DFT results

[DD-r2SCAN] α-quartz SiO2 in P3221, C on O's site, in its lowest form at each charge (remark: not checked against measurements): trap level E_t − E_v (2-/1-) = 7.70 eV, rate of change with pressure of E_T − E_V for the (-1/-2) level = -38 meV/GPa, pressure coefficient of the energy separation from the (-1/-2) level up to the CBM = 167 meV/GPa
[HSE06] an adatom of In on free-standing monolayer h-BN (remark: such values missed their lab check): trap level E_t − E_v (0/1+) = 2.41 eV, CTL (+1/0) w.r.t. vacuum = -4.16 eV
[DD-r2SCAN] 4H-SiC in P63mc, substitutional O impurity at the C site adjacent to H in an interstitial position, in its lowest form at each charge (remark: the pair may not be bound; not checked against measurements): trap level E_t − E_v (1+/3+) = 0.46 eV, rate of change with pressure of E_T − E_V for the (+3/+1) level = 7 meV/GPa, pressure coefficient of the energy separation from the (+3/+1) level up to the CBM = -4 meV/GPa
[dielectric-dependent range-separated hybrid r2SCAN] S vacancy in freestanding monolayer GaS (remark: such values missed their lab check): trap level E_t − E_v (0/1+) = 1.01 eV, donor ionization energy (0/1+) = 3.28 eV, CTL (+1/0) w.r.t. vacuum = -6.33 eV, acceptor ionization energy (1-/0) = 3.09 eV, trap depth E_c − E_t (1-/0) = 1.20 eV, CTL (0/-1) w.r.t. vacuum = -4.25 eV
[HSE06] monoclinic HfO2, Ir in an interstitial position, in its lowest form at each charge (remark: not checked against measurements): trap level E_t − E_v (1+/2+) = 2.30 eV, rate of change with pressure of E_T − E_V for the (+2/+1) level = 6 meV/GPa, pressure coefficient of the energy separation from the (+2/+1) level up to the CBM = -6 meV/GPa
[HSE06] interstitial O in amorphous In-Zn oxide (In:Zn = 2:1), at a site where it rests at charge 0 as a peroxide ion, with O bonded to Zn at 2.08 Å, In at 2.18 Å, In at 2.44 Å, and O bonded to In at 2.26 Å, In at 2.27 Å (remark: a learned potential made the glass; not checked against measurements, and a related check on crystals missed; one site in one model; includes a lasting rearrangement of the glass): trap level E_t − E_v (2-/0) = 1.15 eV
[G0W0 from r2SCAN + r2SCAN relaxation energies] AlN, Ni in an interstitial position (remark: a lower state may be missing; less sure for a partly filled d or f shell; the host's gap may be too narrow; not converged with the cell's size; not checked against measurements): trap level E_t − E_v (0/1+) = 3.19 eV
[HSE06] bixbyite Sc2O3, H in an interstitial position adjacent to H in an interstitial position, in its lowest form at each charge (remark: the pair may not be bound; not checked against measurements): trap level E_t − E_v (0/2+) = 3.45 eV, rate of change with pressure of E_T − E_V for the (+2/0) level = -5 meV/GPa, pressure coefficient of the energy separation from the (+2/0) level up to the CBM = 13 meV/GPa